Calculated properties

Calculations on Au2AgGa (P4/mmm) (on the lattice of Pd2AgGa) with r2SCAN+rVV10 yield an electronic density of states near the Fermi level (within about 0.2 eV) of 0.246 states/eV per atom, an average band velocity magnitude at E_F of 11.18 10⁵ m/s, an unscreened plasma energy averaged over polarisation directions of 8.887 eV, an in-plane Drude plasma frequency of 9.039 eV, a ħω_p,c of 8.574 eV and a (ρλ)_avg over directions of 8.641 10⁻¹⁶ Ω m². With r2SCAN, we obtain for orthorhombic AgTaSe3 (Cmcm, orthorhombic) (fixed AgTaS3 cell) an electronic density of states near the Fermi level (within about 0.2 eV) of 0.083 states/eV per atom. With HSE03+SOC, we obtain for trigonal CaLaNi2As2 (P-3m1, trigonal) an electronic density of states near the Fermi level (within about 0.2 eV) of 0.243 states/eV per atom. With PBEsol, we obtain for cubic MnFe2Si (Fm-3m, cubic) (+1.6% equibiaxial strain in (110)) an electronic density of states near the Fermi level (within about 0.2 eV) of 0.989 states/eV per atom, an average band velocity magnitude at E_F of 1.330 10⁵ m/s, a spin polarization P close to the Fermi level of 97.78 %, a maximum spin magnetic moment on a single atom of 2.442 Bohr magnetons, an E_strain of 7.794 meV per atom and a mean in-plane stress (negative in compression) of 7.256 GPa.